First-principles data

the reaction Rh(EtCp)(chd)* + O* → Rh(cyclo[CH2CHCHCHCHCH])(EtCp)* + OH* on Rh(111) (chd: 1,3-cyclohexadiene) was studied in harmonic transition-state theory on r2SCAN+rVV10//rev-vdW-DF2 (remark: the same calculation in rev-vdW-DF2 missed its lab check on barriers; the slab's lower magnetic state isn't used), where its log10 k_fwd (s⁻¹ per site, unit coverages) at 200 °C equals 1.5, its log10 k_fwd (s⁻¹ per site, unit coverages) at 300 °C equals 3.4, its log10 k_fwd (s⁻¹ per site, unit coverages) at 400 °C equals 4.9 and its log10 of the backward rate constant in site⁻¹ s⁻¹ at 300 °C and unit coverages equals -16.8.
an anatase TiO2 supercell of 12 formula units with 1 Ti replaced by Ca and 1 O vacancy (fully optimized lattice, most stable atomic arrangement found) was studied in HSE06 on r2SCAN+rVV10 geometries (remark: the same calculation in r2SCAN+rVV10 missed its lab check; the rutile cell is partly reconstructed; the rutile cell can't hold a distortion that may lower it; these methods wrongly put other TiO2 phases below rutile), where its relative phase energy E − E(rutile) equals -149.3 meV per formula unit.
Glide by [010] on the (101) slip plane of PtSi (Pnma) (cut between planes with d = 1.53 Å, axes chosen so that c > a > b) was studied in PBEsol on r2SCAN geometries (remark: not checked against measurements), where its γ_usf, relaxed parallel as well as perpendicular to the slip plane equals 689 mJ/m².
A C atom (in C6H15O3Si; bonded to 3 H and C; 2.7 Å above the adsorbate-free surface's top heavy atom) of reacted Si(OEt)4 (split into C6H15O3Si (on Ir and O) and C2H5O (on Ir)) on Ir(111) slab with a p(2×2) array of O adatoms in threefold fcc positions (¼ monolayer) (adsorbate coverage of 0.98 per nm²) was studied in r2SCAN+rVV10 (remark: other products may be lower), where its d(C–H) equals 1.09 Å and its d(C–C) equals 1.51 Å.
An In atom (bonded to 6 O at 2.11 to 2.47 Å) in amorphous In-Ga-Zn oxide (In:Ga:Zn = 3:1:1) (defect-free, quenched sample 3) was studied in r2SCAN with semicore states (remark: such values missed their lab check, which had only other elements; a learned potential made the glass), where its ¹¹⁵In quadrupolar coupling constant C_Q equals 356 MHz.
A Zn atom (bonded to 4 O; 3.57 Å from the defect) at an O vacancy (charge +2; the missing O was bonded to 4 Zn; nearest metals Zn at 1.9 Å, Zn at 2.4 Å, Zn at 2.7 Å, Zn at 2.8 Å and Ga at 3.1 Å) in a-Ga-Zn-O (cation ratio Ga:Zn = 1:5) was studied in LAK on r2SCAN geometries (remark: such values missed their lab check; a learned potential made the glass; includes a lasting rearrangement of the glass), where its nuclear quadrupole coupling constant C_Q of ⁶⁷Zn equals 13.9 MHz.
Ru-for-Ni substitution at the (110) twin interface in MnP-type NiSi (most energetically favourable site, 1 impurity atom per 0.68 nm²) was studied in r2SCAN, where its nearest Si neighbour distance from the Ru solute equals 2.34 Å, its nearest Ni neighbour distance from the Ru solute equals 2.66 Å, its Bader charge of the Ru solute equals -0.96 e and its volume of the Voronoi polyhedron around the Ru solute equals 12.0 Å³.
Within rev-vdW-DF2, CCHNC adsorbed on Ni(111) (remark: this method missed its lab check) is found to have an E_form (ref. CH4(g), NH3(g), H2(g)) of 4.68 eV.
Within PBEsol + Boltzmann transport with a constant mean free path, half-Heusler MgCuBi (r2SCAN-optimized geometry) (remark: not checked against measurements) is found to have a three-axis average of the transverse orbital MR at a field-mean free path product of 100 T nm of 1.8 %, a three-axis average of the transverse orbital MR at a field-mean free path product of 1000 T nm of 58 %, a longitudinal Lorentz-force magnetoresistance Δρ/ρ0 (three-axis mean, B × mean free path = 100 T nm) of 1.7 % and a longitudinal Lorentz-force magnetoresistance Δρ/ρ0 (three-axis mean, B × mean free path = 1000 T nm) of 24 %.
Interstitial Zn in MgO (Fm-3m) was studied in r2SCAN, where its QTAIM charge of the Zn atom with the defect in the +2 charge state equals 1.01 e, its QTAIM charge of the Zn atom with the defect in the +1 charge state equals 0.53 e and its QTAIM charge of the Zn atom with the defect in the 0 charge state equals -0.02 e.
An O atom (bonded to 2 Ga and 1 Zn; 3.48 Å from the defect) at interstitial H (charge -1; as a hydroxyl; nearest metals Zn at 2.3 Å, Zn at 2.4 Å, Ga at 2.5 Å, In at 2.7 Å and In at 3.0 Å) in amorphous indium gallium zinc oxide with an atomic ratio of In:Ga:Zn = 1:2:1 was studied in r2SCAN (remark: such values missed their lab check; a learned potential made the glass; metals trap two of the electrons, and in HSE06 such forms are almost never as stable as charge +1), where its oxygen-17 quadrupolar coupling C_Q equals 5.27 MHz and its quadrupolar asymmetry parameter ηQ equals 0.53.
Within r2SCAN+rVV10, scandium-doped ZrO2 in the polar Pca2_1 phase, Sc on 18.8% of cation sites with compensating V_O on 4.69% of O sites (0 GPa, one Zr26Sc6O61 quasirandom supercell, lowest of the unconstrained ferroelectric switching paths found, 32 formula units) (remark: not checked against measurements; a more distorted form of the stress-free polar phase is lower) is found to have a polarization reversal barrier of 13.3 meV per formula unit.
Within HSE06, a defect pair of B substituting for Si and an O vacancy in sinoite (Si2N2O) (charge 0, spin 1/2, about C1 symmetry, nucleus: O with 2 Si at 1.62 Å, 3.78 Å from the atom with the most spin) is found to have an integrated p spin density inside the atomic PAW sphere of 0.002 electrons.
Within PBE0-D3(BJ), the gas-phase reaction MoEt4 → MoEt3 + Et is found to have a r(Mo-C), leaving ligand, reactant geometry of 2.097 Å, an overall Wiberg-Mayer bond order between the leaving ligand and the rest of the complex of 0.90, a compliance-based force constant of the bond that breaks of 213 N/m, a q_Bader(leaving ligand) in the reactant of -0.39 e and an electronic dissociation energy to frozen fragments of 286 kJ mol⁻¹.
Within r2SCAN, a defect pair of Al substituting for Zn and Li substituting for Zn in wurtzite ZnO (P6_3mc) (charge 0, atom: Al with 4 O at 1.76 to 1.80 Å, part of the defect) is found to have an Al Bader charge q (ground state) of 2.47 e.
A Mn interstitial defect in m-ZrO2 (growth conditions chosen to minimise the dopant's formation energy, Mn chemical potential 0 eV referenced to the element) was studied in r2SCAN with HSE06 band edges (remark: a lower state may be missing; not checked against measurements), where its defect formation energy ΔHD,q (q = +3, EF = EV) equals -7.16 eV, its defect formation energy ΔHD,q (q = +2, EF = EV) equals -4.87 eV, its defect formation energy ΔHD,q (q = +1, EF = EV) equals -0.94 eV, its defect formation energy ΔHD,q (q = 0, EF = EV) equals 3.51 eV, its defect formation energy ΔHD,q (q = -1, EF = EV) equals 7.94 eV and its defect formation energy ΔHD,q (q = -2, EF = EV) equals 13.01 eV.
Within r2SCAN+rVV10, the reaction Mo(CO)6 → Mo(CO)6* (between the inhibitors) at a full inhibitor layer of isopropanol (bound by iPrOH → C3H7O* + ½ H2; 4.0 per nm²), less one molecule per cell, on bare W(110) (1.48 nm² cell) (remark: not checked against measurements; the inhibitors move aside, over an unknown barrier; the top may be a constrained point on the way into the layer) is found to have a transition-state energy relative to the separated reactants of 0.29 eV and a surface reaction barrier starting from the adsorbed state of 0.73 eV.
The reaction AsH3(g) → AsH2* + H* (dissociative adsorption; AsH2 goes to the Si atom and H to the Ge atom) at the two atoms of one dimer (bare Ge and bare Si) on clean Ge(001)-(2×1) (2.56 nm² surface cell) was studied in transition-state theory on HSE06-D3(BJ)//r2SCAN+rVV10 (remark: r2SCAN+rVV10 missed its lab check on barriers), where its log₁₀ of the rate of crossing the barrier from the gas, per free site, in s⁻¹, at p = 1 Torr and T = 500 °C equals 4.4, its log k (base 10, s⁻¹) referenced to the adsorbed state, T = 300 °C equals 6.7, its log k (base 10, s⁻¹) referenced to the adsorbed state, T = 400 °C equals 7.6 and its log k (base 10, s⁻¹) referenced to the adsorbed state, T = 500 °C equals 8.3.
the reaction Ru(acac)* → Ru* + acac* on Ru(10-15) (acac: acetylacetonate) was studied in harmonic transition-state theory on RPBE//rev-vdW-DF2, where its log10(k1/s⁻¹), forward step, T = 200 °C equals 7.4, its log10(k1/s⁻¹), forward step, T = 300 °C equals 8.3, its log10(k1/s⁻¹), forward step, T = 400 °C equals 8.9 and its log10 of the backward rate constant in site⁻¹ s⁻¹ at 300 °C and unit coverages equals 6.1.
Within r2SCAN + Boltzmann transport, a single hydrogen adatom per cell on the (111) face of L12-phase Al3Li (simulation cell covering 111 Å² of surface) (remark: this method missed its lab check on pure metals) is found to have a drift-momentum loss fraction 1 − p on electron scattering (specular = 0) of 0.689, a (ρ − ρ_bulk)·d per surface of a thick film of 9.97 μΩ cm nm, a non-specular (diffuse) scattering cross section per defect of 0.4 Å² and an increase in ρt over the clean surface, normalized to 1 defect per nm² of 0.05 μΩ cm nm.
An In atom (neighbours O at 2.05, 2.07 and 2.14 Å; nearest metal Zn at 3.25 Å; 3.18 Å from the defect) with the most spin in its sphere at an O vacancy holding one H (charge 0; as H on metal; the missing O was bonded to 2 Ga and 2 Zn; nearest metals Ga at 1.7 Å, Zn at 2.5 Å, Ga at 2.9 Å, In at 3.3 Å and Zn at 3.5 Å) in InGaZnO4 (amorphous, low density, 5.24 g/cm³) was studied in HSE06 on r2SCAN geometries (remark: not checked against measurements; a learned potential made the glass; this method's Ga and In couplings were 30 to 70% too small in two measured radicals; the isotropic part lacks core polarization; this form is never the stable one in HSE06), where its ¹¹⁵In isotropic hyperfine coupling constant equals 5869 MHz, its smallest-magnitude principal value of the ¹¹⁵In hyperfine tensor equals 5760 MHz, its ¹¹⁵In hyperfine interaction along the principal axis of second-strongest coupling equals 5762 MHz and its A_max(¹¹⁵In) (hyperfine principal value of largest magnitude) equals 6085 MHz.
Within transition-state theory on rev-vdW-DF2//r2SCAN+rVV10, the reaction [C6H5S]* + Hf(NMe2)4 → NMe2* + [C6H5S]Hf(NMe2)3 (Hf(NMe2)4 = tetrakis(dimethylamido)hafnium) at a full inhibitor layer of benzenethiol (bound by PhSH → C6H5S* + ½ H2; 5.4 per nm²), less one molecule per cell, on clean (111) surface of copper (surface cell area 1.48 nm², p = 10 Pa) (remark: not checked against measurements; a higher saddle may lie on the way; an inhibitor lifts off the surface, over an unknown barrier; from a constrained structure, not a true saddle; with estimated vibrations) is found to have an Arrhenius Ea of the reaction from the adsorbed state at 250 °C of 2.26 eV, a decadic logarithm of the rate coefficient in s⁻¹ for reaction out of the adsorbed state at 250 °C of -11.8, a log10(k_−1/s⁻¹) for the reverse step at 250 °C of 5.9 and a log10 γ (γ = reaction probability per collision) at 250 °C of -26.5.
Within r2SCAN-D4//PBE0-D3(BJ), the gas-phase reaction ZnH(vinyl) → ZnH2 + C2H2 (remark: not checked against measurements) is found to have a reaction enthalpy ΔHr at T = 298 K of 173.9 kJ mol⁻¹.
H_i in a-In-Ga-O (In:Ga = 3:1) (Fermi level at the conduction band edge, relative to ½H2) was studied in r2SCAN (remark: a learned potential made the glass; not checked against measurements), where its σ(E_f) at the most stable site across samples, q = +1 equals 0.17 eV and its sample-to-sample spread (1σ) in the formation energy at the most stable site for charge -1, taking only the hydride form for charge -1 equals 0.13 eV.